PET-OMat-S (machine-learned potential) gives Sc₆GeTe₅ [C2/m] a θ_D from elastic constants of 263.2 K.
EAM (force field) predicts that Fe₅CoPtNi₅ [Cm] has a θ_D from elastic constants of 336.5 K.
DFT (r2SCAN) predicts that Zr₂B [C2/m] has a θ_D from elastic constants of 445.3 K.
DFT (PBEsol) gives Ag5Se2S [Imm2] a θ_D from elastic constants of 152.9 K.
PET-OMat-S (machine-learned potential) gives Co₂Pt₄Ni₃ [C2/m] a θ_D from elastic constants of 342.1 K.
N12 gives AuPO4 [C2/c] (remark: doubtful: it relaxed to a cell whose proportions differ from the given one's by over 8%) a θ_D from elastic constants of 233.5 K.
PET-OMat-S (machine-learned potential) predicts that InAlBAs₃ [Pm] has a θ_D from elastic constants of 334.0 K.
PET-OMat-S+D3(BJ) (machine-learned potential) gives BaPb₂Br₃I₃ [P6̄] a θ_D from elastic constants of 151.9 K.